Calculated properties

HfPdGe (P2₁/m, #11) by DFT (r2SCAN) -> theoretical band gap 0.00 eV
Rb₂EuF₄ (I4/mmm, #139) by hybrid DFT (HSE06) -> theoretical band gap 1.10 eV
Ni2V2O7 (P21/c) by hybrid DFT (HSE06) -> theoretical band gap 3.84 eV
C₄H₁₆B₁₀ (C2/c, #15) by r2SCAN+rVV10 -> theoretical band gap 6.26 eV
Ag2Cd3Cl8 (C2/m) by hybrid DFT (HSE06) -> theoretical band gap 3.87 eV
Cm₂H₄Se (R-3m, #166) by hybrid DFT (HSE06) -> theoretical band gap 2.11 eV
CaNi2Sb2 (C2/m) by hybrid DFT (HSE06) -> theoretical band gap 0.00 eV
Li₂U₄W₄O₂₅ (C2/c, #15) by hybrid DFT (HSE06) -> theoretical band gap 3.88 eV
LiBa3RuIrO9 (P63mc) by hybrid DFT (HSE06) -> theoretical band gap 1.66 eV
LaMg₂Ir₂ (I4/mmm, #139) by DFT (r2SCAN) -> theoretical band gap 0.00 eV
LaTiAlGe₂ (I-4m2, #119) by DFT (r2SCAN) -> theoretical band gap 0.00 eV
MnGa₂MoO₈ (Cmmm, #65) by hybrid DFT (HSE06) -> theoretical band gap 1.85 eV